Calculated properties

r²SCAN+rVV10 run on bare Mo(110), reaction MoCl5 → MoCl4* + Cl* at a full inhibitor layer of pentanenitrile (bound by BuCN → C5H8N* + ½ H2; 2.6 per nm²), less one molecule per cell,, 1.54 nm² cell (remark: not checked against measurements) finished: ETS − E(separated reactants) = -5.97 eV, Ea from the adsorbed state = 0.16 eV, ΔE_rxn (separated reactants → adsorbed products) = -6.19 eV
r²SCAN+rVV10 run on amorphous SiO2 with 4.1 OH per nm², reaction O-H* + HfCl4 → O-HfCl3* + HCl at a full inhibitor layer of tris(dimethylamino)(methyl)silane (bound by SiMe(NMe2)3 + H* → SiC5H15N2* + C2H7N; 1.4 per nm²), less one molecule per cell,, 1.45 nm² cell (remark: not checked against measurements; one patch of a glass that a learned potential made; the slab has a lower form) finished: ETS − E(separated reactants) = -0.88 eV, Ea from the adsorbed state = 0.60 eV, shift of the transition-state energy by the inhibitor, inhibited less uninhibited surface, each at its best site = -0.15 eV, ΔE_rxn (separated reactants → adsorbed products) = -1.19 eV, reaction energy from the separated reactants to the separated products = -0.68 eV
optB88-vdW//r²SCAN+rVV10 run on clean (0001) surface of ruthenium, reaction Ru(tmm)(CO)3 → Ru(tmm)(CO)2* + CO* (Ru(tmm)(CO)3 = tricarbonyl(trimethylenemethane)ruthenium) at a full inhibitor layer of methanethiol (bound by MeSH → CH3S* + ½ H2; 6.3 per nm²), less one molecule per cell,, 1.57 nm² of surface per supercell (remark: not checked against measurements; the inhibitors move aside, over an unknown barrier; the top may be a constrained point on the way into the layer) finished: ETS − E(separated reactants) = 0.77 eV, shift of the transition-state energy by the inhibitor, inhibited less uninhibited surface, each at its best site = 3.92 eV
rev-vdW-DF2//r²SCAN+rVV10 run on hydroxylated monoclinic ZrO2(-111), with 4.5 bridging OH per nm², reaction O-H* + Hf(NMe2)4 → O-Hf(NMe2)3* + HNMe2 (Hf(NMe2)4 = tetrakis(dimethylamido)hafnium) at a full inhibitor layer of butylphosphonic acid (bound by BuPO3H2 + OH* → PC4H10O3* + H2O; 4.5 per nm²), 1.33 nm² cell (remark: not checked against measurements; from a constrained structure, not a true saddle; the reference layer relaxed to a lower form) finished: ETS − E(separated reactants) = 10.79 eV, Ea from the adsorbed state = 11.42 eV, shift of the transition-state energy by the inhibitor, inhibited less uninhibited surface, each at its best site = 12.67 eV
rev-vdW-DF2//r²SCAN+rVV10 run on amorphous Si3N4 surface with 4.3 NH2 nm⁻² and 4.3 NH nm⁻², reaction N-[C3H7Cl2Si]* + HfCl4 → N-HfCl3* + [C3H7Cl2Si]Cl at a full inhibitor layer of trichloro(propyl)silane (bound by Si(nPr)Cl3 + H* → SiC3H7Cl2* + HCl; 2.6 per nm²), less one molecule per cell,, 1.16 nm² of surface per supercell (remark: not checked against measurements; an unconfirmed saddle; its edge-sharing tetrahedra may be unusually reactive; one patch of a glass that a learned potential made; the slab has a lower form) finished: ETS − E(separated reactants) = 1.11 eV, Ea from the adsorbed state = 1.54 eV
r²SCAN+rVV10 run on amorphous TiO2 surface with an OH density of 4.1 nm⁻², reaction [C4H9O3P]H* + MoCl5 → [C4H9O3P]MoCl4* + HCl at a full inhibitor layer of butylphosphonic acid (bound by BuPO3H2 + OH* → PC4H10O3* + H2O; 3.4 per nm²), less one molecule per cell,, 1.46 nm² of surface per supercell (remark: not checked against measurements; from a constrained structure, not a true saddle; one patch of a glass that a learned potential made; the products lie above the transition state; the reference layer relaxed to a lower form) finished: ETS − E(separated reactants) = -0.60 eV
r²SCAN+rVV10 run on clean (111) surface of copper, reaction Ru(EtCp)2 → C14H17Ru* + H* (by C-H scission; Ru(EtCp)2 = bis(ethylcyclopentadienyl)ruthenium) at a full inhibitor layer of pyridine (bound by pyridine → C5H4N* + ½ H2; 4.7 per nm²), less one molecule per cell,, 1.48 nm² of surface per supercell (remark: not checked against measurements; an unconfirmed saddle) finished: ETS − E(separated reactants) = 1.16 eV, Ea from the adsorbed state = 2.06 eV, shift of the transition-state energy by the inhibitor, inhibited less uninhibited surface, each at its best site = 1.20 eV
r²SCAN+rVV10 run on AlN(0001), with NH2 on three in four of the top Al atoms and NH3 on the rest, carrying the product of N-H* + RuO4 → N-RuO3(OH)*, reaction RuO3(OH)* + H2 → RuHO2(OH)2*, 1.00 nm² cell (remark: not checked against measurements; the polar slab has an unscreened field; the reference surface relaxed to a lower form; the surface rearranged as it relaxed) finished: ETS − E(separated reactants) = 2.01 eV, maximum activation energy from any minimum along the reaction path = 2.08 eV
optB88-vdW//r²SCAN+rVV10 run on pristine (100) surface of TiN, reaction RuCp2 → C10H9Ru* + H* (by C-H scission, on the surface's metal atoms; RuCp2 = bis(cyclopentadienyl)ruthenium) at a full inhibitor layer of aniline (bound by aniline → C6H6N* + ½ H2; 4.5 per nm²), 1.78 nm² of surface per supercell (remark: not checked against measurements; from a constrained structure, not a true saddle) finished: ETS − E(separated reactants) = 3.16 eV, shift of the transition-state energy by the inhibitor, inhibited less uninhibited surface, each at its best site = 2.48 eV
r²SCAN on r²SCAN+rVV10 geometries run on porous organosilicate glass (SiCOH) with two methyl groups to three Si (modelled as Si27C18O45H54), reaction Si-O + HBr → Si-Br + H-O of one molecule with one Si-O bond, lowest found in a search over such bonds (remark: barely checked against measurements; the glass is a bond-switching model; probably about 0.2 eV too low, to judge by coupled cluster on molecules) finished: barrier height ΔE‡ relative to the infinitely separated molecule and glass = 0.96 eV
r²SCAN+rVV10 run on amorphous Al2O3 surface with an OH density of 7.2 nm⁻², reaction O-[C3H9Si]* + MoF6 → O-MoF5* + [C3H9Si]F at a full inhibitor layer of (dimethylamino)trimethylsilane (bound by SiMe3(NMe2) + H* → SiC3H9* + C2H7N; 2.7 per nm²), 1.11 nm² of surface per supercell (remark: not checked against measurements; one patch of a glass that a learned potential made; the slab has a lower form) finished: ETS − E(separated reactants) = 0.35 eV, Ea from the adsorbed state = 0.88 eV, ΔE_rxn (separated reactants → adsorbed products) = -1.20 eV, reaction energy from the separated reactants to the separated products = -1.27 eV
ωB97M-V//r²SCAN+rVV10 run on amorphous Ta2O5 surface with an OH density of 4.7 nm⁻², reaction [C4H9S]* + HfCl4 → Cl* + [C4H9S]HfCl3 at a full inhibitor layer of butanethiol (bound by BuSH + OH* → C4H9S* + H2O; 3.1 per nm²), 1.27 nm² of surface per supercell (remark: not checked against measurements; a lower path may exist; from a constrained structure, not a true saddle; one patch of a glass that a learned potential made; the products lie above the transition state; the slab has a lower form; the top may be a constrained point on the way into the layer) finished: ETS − E(separated reactants) = -0.44 eV